Relaxed structures from a DFT study of Nb on Si's site at the 90° Shockley partial in Si (Fd-3m)

They can include metastable forms and reference structures, such as a clean host or a free molecule. Learned potentials proposed many of the starting structures, and made any amorphous part.

The defect in the dipole's cell (NbSi575, net moment 1 μB), relaxed in r2SCAN:
576
Lattice="18.8433 -18.9121 -0.0004 21.0148 18.9121 -0.0003 0 0 15.3992" pbc="T T T"
Si 23.085 -12.992 0.047
Si 18.675 -12.201 0.043
Si 25.257 -12.158 0.037
Si 11.932 -9.849 0.038
Si 18.641 -9.841 0
Si 14.17 -9.047 0.004
Si 26.267 9.032 0.023
Si 21.787 9.847 0.003
Si 28.498 9.854 0.042
Si 15.164 12.175 0.031
Si 21.752 12.208 0.041
Si 17.338 13.003 0.039
Si 21.008 -16.153 0.104
Si 16.561 -15.348 0.092
Si 16.461 -12.988 0.051
Si 7.474 -6.657 0.058
Si 9.704 -5.787 0.052
Si 9.693 -3.37 0.072
Si 31.811 -2.926 0.088
Si 5.064 -2.749 0.112
Si 35.365 2.76 0.104
Si 8.649 2.898 0.13
Si 30.741 3.374 0.074
Si 4.342 3.567 0.104
Si 30.727 5.791 0.051
Si 32.956 6.664 0.056
Si 23.968 12.995 0.054
Si 17.237 15.355 0.093
Si 23.868 15.356 0.095
Si 19.415 16.161 0.099
Si 37.946 -0.393 0.185
Si 2.479 0.402 0.195
Si 35.689 0.402 0.241
Si 4.737 -0.393 0.263
Si 31.481 -0.635 0.417
Si 9.09 0.62 0.535
Si 29.298 -0.611 1.319
Si 11.36 0.631 1.427
Si 15.743 -0.392 1.692
Si 26.373 -5.917 1.841
Si 26.432 -3.575 1.806
Si 13.146 -3.471 1.827
Si 19.893 -3.543 1.83
Si 22.133 -2.751 1.824
Si 28.642 -2.849 1.787
Si 15.447 -2.738 1.821
Si 22.454 -0.405 1.794
Si 18.007 0.395 1.757
Si 24.755 0.365 1.776
Si 18.289 2.744 1.819
Si 11.777 2.913 1.785
Si 20.527 3.547 1.835
Si 13.991 3.602 1.803
Si 14.052 5.942 1.841
Si 15.296 -9.836 1.933
Si 21.948 -9.845 1.92
Si 28.52 -9.794 1.863
Si 17.527 -9.055 1.92
Si 24.145 -9.037 1.907
Si 30.728 -6.767 1.852
Si 17.557 -6.691 1.878
Si 24.165 -6.693 1.867
Si 13.084 -5.852 1.883
Si 19.79 -5.904 1.869
Si 24.988 2.721 1.856
Si 27.307 3.41 1.878
Si 27.37 5.821 1.933
Si 20.634 5.907 1.872
Si 16.26 6.706 1.866
Si 22.869 6.693 1.887
Si 9.687 6.802 1.86
Si 16.28 9.05 1.904
Si 22.901 9.058 1.923
Si 11.899 9.825 1.86
Si 25.132 9.842 1.938
Si 18.477 9.854 1.917
Si 17.697 -16.143 2.026
Si 19.894 -15.35 2.021
Si 13.099 -13.014 1.986
Si 19.788 -12.995 1.974
Si 15.324 -12.207 1.97
Si 21.986 -12.2 1.965
Si 10.818 -9.024 1.965
Si 10.826 -6.619 1.965
Si 32.91 -5.973 1.963
Si 6.317 -5.887 1.988
Si 32.846 -3.641 2.04
Si 6.243 -3.514 2.024
Si 34.98 -2.755 2.027
Si 8.464 -2.648 2.033
Si 31.969 2.658 2.027
Si 5.44 2.768 2.04
Si 34.187 3.525 2.016
Si 7.568 3.661 2.042
Si 7.509 5.993 1.969
Si 29.619 6.624 1.974
Si 29.612 9.031 1.966
Si 18.438 12.209 1.959
Si 25.106 12.215 1.972
Si 20.637 13.002 1.971
Si 20.531 15.358 2.017
Si 22.729 16.15 2.027
Si 1.408 -0.401 2.113
Si 39.014 0.408 2.107
Si 34.625 -0.406 2.193
Si 5.804 0.421 2.212
Si 8.085 -0.31 2.395
Si 32.343 0.316 2.353
Nb 27.63 0.642 2.72
Si 12.374 -0.302 3.421
Si 14.668 0.41 3.593
Si 29.62 -3.72 3.731
Si 25.345 -2.856 3.738
Si 12.024 -2.643 3.744
Si 19.083 -0.402 3.686
Si 21.341 0.406 3.7
Si 14.999 2.754 3.72
Si 17.223 3.541 3.746
Si 10.775 3.761 3.736
Si 25.225 -9.825 3.838
Si 20.843 -9.067 3.841
Si 27.421 -9.048 3.789
Si 14.201 -6.658 3.812
Si 20.861 -6.716 3.801
Si 27.419 -6.729 3.772
Si 29.629 -6.029 3.764
Si 16.454 -5.897 3.798
Si 23.071 -5.932 3.791
Si 23.137 -3.593 3.758
Si 16.549 -3.535 3.752
Si 18.81 -2.751 3.752
Si 25.673 -0.558 3.783
Si 21.614 2.756 3.756
Si 23.879 3.54 3.773
Si 17.325 5.897 3.786
Si 23.976 5.904 3.808
Si 10.781 6.066 3.773
Si 12.998 6.749 3.77
Si 19.541 6.699 3.8
Si 26.23 6.669 3.833
Si 12.998 9.071 3.786
Si 19.571 9.057 3.838
Si 15.197 9.839 3.833
Si 16.556 -15.351 3.943
Si 16.456 -12.992 3.902
Si 23.084 -12.993 3.897
Si 18.67 -12.209 3.893
Si 25.256 -12.159 3.888
Si 18.631 -9.852 3.851
Si 11.944 -9.829 3.889
Si 14.179 -9.035 3.854
Si 7.475 -6.655 3.907
Si 9.706 -5.786 3.902
Si 9.694 -3.369 3.921
Si 28.542 2.652 3.89
Si 30.806 3.45 3.937
Si 30.758 5.841 3.913
Si 32.978 6.694 3.908
Si 26.261 9.054 3.856
Si 21.787 9.848 3.851
Si 28.498 9.858 3.89
Si 15.165 12.172 3.878
Si 21.753 12.209 3.89
Si 17.338 13.004 3.888
Si 23.968 12.996 3.902
Si 17.238 15.357 3.94
Si 23.869 15.357 3.944
Si 19.416 16.161 3.949
Si 21.009 -16.153 3.955
Si 31.734 -2.834 3.952
Si 5.065 -2.749 3.962
Si 37.943 -0.393 4.039
Si 2.479 0.401 4.045
Si 35.36 2.758 3.956
Si 8.649 2.898 3.98
Si 4.341 3.567 3.954
Si 4.738 -0.393 4.113
Si 35.685 0.402 4.098
Si 31.18 -0.55 4.282
Si 9.091 0.62 4.385
Si 28.772 -0.398 4.879
Si 11.361 0.631 5.276
Si 28.58 -2.737 5.546
Si 15.744 -0.392 5.543
Si 22.354 -0.395 5.644
Si 18.008 0.395 5.608
Si 24.592 0.393 5.617
Si 11.778 2.913 5.635
Si 28.52 -9.795 5.712
Si 30.728 -6.771 5.693
Si 17.553 -6.693 5.731
Si 24.158 -6.702 5.721
Si 19.784 -5.907 5.722
Si 26.365 -5.939 5.699
Si 13.085 -5.849 5.733
Si 26.428 -3.605 5.658
Si 13.147 -3.469 5.677
Si 19.882 -3.548 5.687
Si 15.447 -2.738 5.672
Si 22.112 -2.748 5.682
Si 18.288 2.744 5.668
Si 24.984 2.735 5.681
Si 20.526 3.548 5.685
Si 27.28 3.522 5.701
Si 13.992 3.602 5.653
Si 14.053 5.941 5.69
Si 20.633 5.908 5.721
Si 16.26 6.705 5.715
Si 22.867 6.697 5.736
Si 9.687 6.801 5.709
Si 11.9 9.823 5.708
Si 13.1 -13.009 5.839
Si 19.787 -12.997 5.825
Si 15.325 -12.206 5.823
Si 21.984 -12.203 5.816
Si 15.296 -9.836 5.785
Si 21.945 -9.85 5.771
Si 17.526 -9.056 5.772
Si 10.819 -9.017 5.816
Si 24.141 -9.044 5.76
Si 10.828 -6.614 5.816
Si 32.904 -5.96 5.796
Si 6.318 -5.887 5.837
Si 27.34 5.889 5.762
Si 7.51 5.993 5.819
Si 29.605 6.642 5.822
Si 16.28 9.05 5.752
Si 29.614 9.043 5.819
Si 22.9 9.061 5.772
Si 25.132 9.844 5.787
Si 18.477 9.854 5.766
Si 18.439 12.209 5.807
Si 25.107 12.215 5.821
Si 20.638 13.001 5.82
Si 17.696 -16.144 5.876
Si 19.893 -15.352 5.872
Si 32.835 -3.623 5.853
Si 6.244 -3.514 5.874
Si 34.974 -2.755 5.868
Si 8.465 -2.648 5.883
Si 31.981 2.674 5.889
Si 5.441 2.768 5.89
Si 34.197 3.531 5.876
Si 7.569 3.661 5.892
Si 20.532 15.357 5.865
Si 22.73 16.15 5.877
Si 1.409 -0.402 5.963
Si 34.57 -0.413 6.018
Si 39.015 0.408 5.957
Si 5.807 0.421 6.062
Si 8.087 -0.31 6.244
Si 32.265 0.313 6.151
Si 28.009 0.322 7.134
Si 12.376 -0.301 7.272
Si 14.67 0.41 7.445
Si 29.607 -3.665 7.495
Si 25.735 -0.399 7.469
Si 27.426 -9.049 7.642
Si 27.427 -6.729 7.622
Si 29.626 -5.988 7.582
Si 23.092 -5.893 7.64
Si 16.543 -3.539 7.607
Si 23.193 -3.538 7.603
Si 18.801 -2.753 7.608
Si 25.411 -2.745 7.567
Si 12.024 -2.643 7.595
Si 19.059 -0.4 7.553
Si 21.303 0.41 7.57
Si 28.394 2.648 7.598
Si 14.999 2.754 7.571
Si 21.609 2.758 7.608
Si 17.223 3.539 7.597
Si 23.876 3.543 7.609
Si 10.776 3.76 7.586
Si 17.326 5.896 7.635
Si 10.781 6.066 7.622
Si 12.999 6.748 7.62
Si 12.999 9.07 7.633
Si 23.086 -12.993 7.747
Si 18.674 -12.203 7.744
Si 25.258 -12.158 7.738
Si 11.931 -9.846 7.739
Si 18.638 -9.843 7.702
Si 25.228 -9.825 7.688
Si 20.852 -9.052 7.691
Si 14.169 -9.046 7.705
Si 14.195 -6.666 7.664
Si 20.879 -6.694 7.651
Si 16.448 -5.902 7.651
Si 23.974 5.908 7.657
Si 19.541 6.698 7.651
Si 26.223 6.692 7.684
Si 19.572 9.057 7.687
Si 26.254 9.067 7.715
Si 15.196 9.844 7.677
Si 21.788 9.848 7.702
Si 28.495 9.864 7.742
Si 15.16 12.181 7.715
Si 21.754 12.208 7.74
Si 17.337 13.005 7.735
Si 21.009 -16.154 7.804
Si 16.562 -15.349 7.795
Si 16.46 -12.989 7.753
Si 7.475 -6.651 7.759
Si 9.705 -5.783 7.753
Si 9.695 -3.368 7.773
Si 31.756 -2.871 7.793
Si 5.066 -2.749 7.812
Si 35.367 2.76 7.807
Si 8.65 2.898 7.83
Si 30.725 3.384 7.766
Si 4.342 3.567 7.804
Si 30.721 5.8 7.755
Si 32.952 6.668 7.756
Si 23.97 12.995 7.752
Si 17.234 15.358 7.784
Si 23.871 15.355 7.793
Si 19.413 16.161 7.795
Si 37.926 -0.395 7.876
Si 2.484 0.401 7.892
Si 35.658 0.398 7.921
Si 4.741 -0.393 7.962
Si 31.313 -0.59 8.172
Si 9.092 0.62 8.236
Si 29.033 -0.597 9.015
Si 11.362 0.631 9.128
Si 28.641 -2.875 9.441
Si 15.737 -0.392 9.401
Si 24.669 0.403 9.418
Si 30.722 -6.752 9.522
Si 26.368 -5.92 9.539
Si 26.431 -3.582 9.495
Si 13.145 -3.471 9.529
Si 19.895 -3.543 9.533
Si 15.444 -2.739 9.526
Si 22.131 -2.738 9.523
Si 22.408 -0.389 9.47
Si 17.996 0.397 9.471
Si 18.286 2.746 9.521
Si 24.977 2.748 9.53
Si 11.779 2.913 9.486
Si 27.276 3.486 9.534
Si 13.993 3.602 9.505
Si 20.524 3.55 9.537
Si 14.053 5.942 9.541
Si 11.897 9.837 9.546
Si 15.295 -9.837 9.634
Si 21.948 -9.845 9.62
Si 28.522 -9.796 9.563
Si 17.526 -9.054 9.621
Si 24.144 -9.038 9.608
Si 17.557 -6.691 9.58
Si 24.164 -6.694 9.567
Si 32.91 -5.974 9.647
Si 13.083 -5.852 9.584
Si 19.789 -5.902 9.571
Si 20.632 5.909 9.574
Si 27.341 5.865 9.594
Si 16.262 6.705 9.563
Si 22.866 6.697 9.587
Si 9.689 6.8 9.56
Si 16.281 9.049 9.596
Si 22.899 9.061 9.624
Si 25.129 9.85 9.644
Si 18.478 9.853 9.616
Si 17.7 -16.143 9.725
Si 19.896 -15.35 9.722
Si 13.095 -13.014 9.685
Si 19.789 -12.994 9.674
Si 15.322 -12.207 9.671
Si 21.986 -12.199 9.666
Si 10.815 -9.022 9.665
Si 10.826 -6.618 9.666
Si 6.317 -5.885 9.689
Si 32.846 -3.644 9.703
Si 6.243 -3.513 9.725
Si 34.978 -2.757 9.717
Si 8.464 -2.647 9.734
Si 31.961 2.665 9.72
Si 5.441 2.768 9.74
Si 34.184 3.527 9.716
Si 7.569 3.661 9.742
Si 7.511 5.993 9.669
Si 29.599 6.633 9.667
Si 29.611 9.037 9.667
Si 18.439 12.207 9.654
Si 25.105 12.219 9.676
Si 20.638 13 9.669
Si 20.533 15.356 9.712
Si 22.731 16.147 9.725
Si 1.408 -0.404 9.805
Si 39.013 0.407 9.792
Si 34.613 -0.409 9.881
Si 5.806 0.421 9.912
Si 32.331 0.323 10.036
Si 8.086 -0.31 10.095
Si 12.373 -0.302 11.126
Si 28.048 0.322 11.054
Si 25.761 -0.397 11.307
Si 14.667 0.41 11.301
Si 29.646 -3.731 11.397
Si 23.204 -3.531 11.448
Si 25.427 -2.74 11.416
Si 12.022 -2.644 11.445
Si 19.086 -0.4 11.397
Si 21.344 0.406 11.406
Si 28.406 2.653 11.445
Si 14.999 2.755 11.423
Si 10.775 3.76 11.436
Si 25.227 -9.824 11.537
Si 20.855 -9.049 11.54
Si 27.423 -9.045 11.488
Si 14.197 -6.665 11.513
Si 20.885 -6.69 11.499
Si 27.425 -6.724 11.466
Si 29.64 -6.037 11.451
Si 16.451 -5.9 11.5
Si 23.099 -5.887 11.487
Si 16.549 -3.537 11.455
Si 18.811 -2.751 11.455
Si 21.613 2.757 11.458
Si 17.224 3.542 11.451
Si 23.875 3.544 11.461
Si 17.326 5.899 11.488
Si 23.975 5.907 11.508
Si 10.781 6.065 11.473
Si 19.543 6.697 11.505
Si 26.23 6.67 11.527
Si 12.996 6.756 11.466
Si 12.994 9.081 11.478
Si 19.571 9.057 11.54
Si 15.199 9.834 11.525
Si 16.559 -15.347 11.641
Si 16.46 -12.987 11.6
Si 23.086 -12.992 11.596
Si 18.675 -12.201 11.593
Si 25.258 -12.158 11.587
Si 11.931 -9.847 11.588
Si 18.64 -9.841 11.55
Si 14.17 -9.046 11.554
Si 7.474 -6.656 11.609
Si 9.704 -5.786 11.603
Si 9.693 -3.37 11.623
Si 31.781 -2.893 11.65
Si 30.734 3.383 11.613
Si 30.722 5.798 11.601
Si 32.953 6.667 11.605
Si 26.258 9.052 11.562
Si 21.788 9.845 11.555
Si 28.495 9.857 11.591
Si 15.168 12.164 11.563
Si 21.752 12.207 11.592
Si 17.34 13.001 11.583
Si 23.968 12.993 11.608
Si 17.241 15.353 11.63
Si 23.868 15.354 11.647
Si 19.418 16.159 11.642
Si 21.01 -16.153 11.654
Si 5.064 -2.75 11.662
Si 37.955 -0.393 11.725
Si 2.477 0.4 11.74
Si 35.363 2.761 11.651
Si 8.649 2.899 11.68
Si 4.342 3.567 11.654
Si 4.735 -0.394 11.811
Si 35.704 0.406 11.772
Si 31.345 -0.611 12.025
Si 9.089 0.62 12.086
Si 29.076 -0.618 12.898
Si 11.358 0.632 12.978
Si 15.75 -0.393 13.249
Si 26.438 -3.582 13.347
Si 28.652 -2.888 13.307
Si 22.433 -0.391 13.322
Si 18.018 0.394 13.318
Si 24.7 0.4 13.271
Si 11.778 2.913 13.336
Si 28.52 -9.794 13.411
Si 30.731 -6.768 13.395
Si 17.56 -6.69 13.429
Si 24.166 -6.693 13.415
Si 13.084 -5.852 13.433
Si 19.793 -5.9 13.419
Si 26.372 -5.921 13.389
Si 13.146 -3.471 13.377
Si 19.901 -3.541 13.381
Si 15.447 -2.738 13.373
Si 22.14 -2.738 13.371
Si 18.292 2.744 13.373
Si 24.981 2.744 13.378
Si 20.533 3.543 13.392
Si 27.28 3.471 13.388
Si 13.99 3.606 13.352
Si 14.051 5.947 13.389
Si 20.638 5.904 13.427
Si 27.348 5.851 13.447
Si 16.259 6.709 13.416
Si 22.874 6.689 13.443
Si 9.687 6.802 13.409
Si 11.899 9.825 13.408
Si 13.098 -13.012 13.534
Si 19.79 -12.994 13.523
Si 15.324 -12.206 13.52
Si 21.987 -12.198 13.515
Si 15.297 -9.836 13.483
Si 21.949 -9.844 13.469
Si 17.528 -9.053 13.47
Si 10.816 -9.025 13.514
Si 24.145 -9.037 13.457
Si 10.826 -6.619 13.515
Si 32.922 -5.997 13.495
Si 6.317 -5.889 13.539
Si 7.51 5.993 13.518
Si 29.603 6.627 13.518
Si 29.612 9.032 13.516
Si 16.278 9.053 13.453
Si 22.902 9.054 13.478
Si 25.137 9.83 13.498
Si 18.476 9.855 13.467
Si 18.437 12.209 13.507
Si 25.108 12.206 13.528
Si 20.636 13.001 13.521
Si 17.698 -16.142 13.574
Si 19.895 -15.35 13.57
Si 32.873 -3.674 13.55
Si 6.242 -3.515 13.575
Si 34.994 -2.763 13.566
Si 8.462 -2.649 13.583
Si 31.968 2.666 13.569
Si 5.44 2.768 13.589
Si 34.189 3.529 13.567
Si 7.569 3.661 13.592
Si 20.529 15.357 13.565
Si 22.727 16.15 13.577
Si 1.409 -0.401 13.661
Si 34.656 -0.411 13.716
Si 39.016 0.409 13.652
Si 32.395 0.331 13.85
Si 5.802 0.421 13.761
Si 8.083 -0.311 13.944
Si 28.096 0.277 14.935
Si 12.374 -0.302 14.971
Si 14.667 0.411 15.143
Si 25.797 -0.409 15.17
Si 27.424 -9.045 15.339
Si 20.885 -6.691 15.348
Si 27.426 -6.725 15.319
Si 29.638 -6.025 15.314
Si 16.451 -5.901 15.348
Si 23.101 -5.889 15.337
Si 29.649 -3.711 15.273
Si 16.549 -3.538 15.302
Si 23.204 -3.533 15.298
Si 18.811 -2.752 15.301
Si 25.429 -2.746 15.271
Si 12.023 -2.644 15.293
Si 19.102 -0.404 15.251
Si 21.373 0.395 15.265
Si 28.419 2.627 15.301
Si 21.624 2.747 15.315
Si 14.998 2.756 15.269
Si 17.222 3.542 15.297
Si 23.891 3.525 15.319
Si 10.774 3.761 15.286
Si 17.325 5.899 15.336
Si 10.78 6.067 15.322
Si 12.997 6.751 15.32
Si 12.997 9.073 15.336
Si 25.228 -9.824 15.386
Si 20.855 -9.049 15.389
Si 14.197 -6.666 15.362
Si 23.985 5.891 15.367
Si 26.247 6.636 15.395
Si 19.541 6.698 15.351
Si 19.571 9.058 15.388
Si 15.196 9.841 15.384
